rhombohedral C3HfNZr3 (R3m), biaxial ε_∥ = +0.8%, (0001) plane | PET-OMAD-S (machine-learned potential) | ΔE vs. the undeformed cell: 2.119 meV/atom | average of the two in-plane principal stresses (tension taken as positive): 3.427 GPa
tetragonal FeLi2NiO4 (I-4m2), biaxial ε_∥ = +0.8%, (110) plane | SevenNet-0 (machine-learned potential) | ΔE vs. the undeformed cell: 0.578 meV/atom | average of the two in-plane principal stresses (tension taken as positive): 1.275 GPa
monoclinic Au3Ni3Sn2 (Pm), biaxial ε_∥ = -0.5%, (001) plane | DFT-PBEsol | ΔE vs. the undeformed cell: 0.152 meV/atom | average of the two in-plane principal stresses (tension taken as positive): -0.296 GPa
Br2CuLi, freestanding sheet, +0.5% in-plane uniaxial strain perpendicular to the shortest lattice vector | MACE-MPA-0 (machine-learned potential) | ΔE vs. the undeformed cell: 0.057 meV/atom | uniaxial stress as force per unit width (positive for tension): 0.083 N/m